First-principles data

At the transition-state theory on rev-vdW-DF2//r2SCAN+rVV10 level, the reaction [C4H9S]* + ZnEt2 → Et* + [C4H9S]ZnEt (ZnEt2 = diethylzinc) at a full inhibitor layer of butanethiol (bound by BuSH → C4H9S* + ½ H2; 5.6 per nm²), less one molecule per cell, on bare TiN(100) slab (in-plane cell area 1.78 nm², pressure of the gas 10 Pa) (remark: not checked against measurements; the reference layer relaxed to a lower form; with estimated vibrations) shows an Arrhenius activation energy Ea with the adsorbed state as initial state, T = 250 °C of 0.99 eV, a log10 k_fwd (k_fwd in s⁻¹, adsorbed reactant) at 250 °C of 3.7, a decadic logarithm of the reverse reaction rate constant, k in s⁻¹, at 250 °C of 11.4, an Arrhenius-form activation energy for release of the gaseous product from the surface at 250 °C of 0.60 eV, a log10(k_des/s⁻¹) of the gaseous product at 250 °C of 11.6 and a log10 of the reactive sticking probability at 250 °C of -10.4. At the optB88-vdW//r2SCAN+rVV10 level, the reaction O-H* + ZrCl4 → O-ZrCl3* + HCl at a full inhibitor layer of (dimethylamino)trimethylsilane (bound by SiMe3(NMe2) + H* → SiC3H9* + C2H7N; 2.5 per nm²) on OH-terminated amorphous HfO2 (6.7 OH nm⁻²) (1.19 nm² periodic slab model) (remark: not checked against measurements; one patch of a glass that a learned potential made) shows a transition-state level, with the zero of energy at the separated reactants of -0.30 eV, an ETS − EIS, with the adsorbed state as initial state (IS) of 0.82 eV, a TS energy on the inhibited surface relative to that on the uninhibited surface, each at its best site of 1.18 eV, a ΔEr for forming the adsorbed products from the non-interacting reactants of -0.57 eV and an energy of the separated products relative to the separated reactants of -0.33 eV. According to optB88-vdW//r2SCAN+rVV10, the reaction HfCl4 → HfCl4* (between the inhibitors) at a full inhibitor layer of butyltrihydroxysilane (bound by Si(nBu)(OH)3 → SiC4H11O3* + ½ H2; 5.1 per nm²), less one molecule per cell, on bare Ru(0001) surface (1.57 nm² periodic slab model) (remark: not checked against measurements; the reference layer relaxed to a lower form; the top may be a constrained point on the way into the layer) has a transition-state level, with the zero of energy at the separated reactants of 0.34 eV and an ETS − EIS, with the adsorbed state as initial state (IS) of 0.92 eV. According to rev-vdW-DF2//r2SCAN+rVV10, the reaction Hf(NMe2)4 → Hf(NMe2)3* + NMe2* (Hf(NMe2)4 = tetrakis(dimethylamido)hafnium) at a full inhibitor layer of phenylphosphonic acid (bound by PhPO3H2 → PC6H6O3* + ½ H2; 2.0 per nm²) on bare W(110) surface (1.48 nm² periodic slab model) (remark: not checked against measurements; from a constrained structure, not a true saddle) has a transition-state level, with the zero of energy at the separated reactants of 1.55 eV, an ETS − EIS, with the adsorbed state as initial state (IS) of 2.38 eV and a TS energy on the inhibited surface relative to that on the uninhibited surface, each at its best site of 4.55 eV. According to transition-state theory on rev-vdW-DF2//r2SCAN+rVV10, (tert-butylimido)tris(dimethylamido)tantalum adsorbed on a full inhibitor layer of (dimethylamino)trimethylsilane (bound by SiMe3(NMe2) + H* → SiC3H9* + C2H7N; 2.8 per nm²), less one molecule per cell, on OH-terminated amorphous SiO2 (4.1 OH nm⁻²) (in-plane cell area 1.45 nm², pressure of the gas 10 Pa) (remark: not checked against measurements; one patch of a glass that a learned potential made; the slab has a lower form; with estimated vibrations) has a log10 of the fractional coverage of physisorbed or chemisorbed intact molecules in equilibrium with the gas at 250 °C, not counting reactions of -10.2. According to transition-state theory on r2SCAN+rVV10, the reaction Ru(chd)(CO)3 → Ru(CO)3* + chd* (Ru(chd)(CO)3 = tricarbonyl(1,3-cyclohexadiene)ruthenium) at a full inhibitor layer of 3-hexyne (bound by hexyne → C6H9* + ½ H2; 2.7 per nm²), less one molecule per cell, on bare Cu(111) surface (in-plane cell area 1.48 nm², pressure of the gas 10 Pa) (remark: not checked against measurements; from a constrained structure, not a true saddle; the inhibitors move aside, over an unknown barrier; the top may be a constrained point on the way into the layer; with estimated vibrations) has a log10 of the prefactor of the reaction from the adsorbed state in s⁻¹ at 250 °C of 12.1 and a log10 k_fwd (k_fwd in s⁻¹, adsorbed reactant) at 250 °C of 7.7.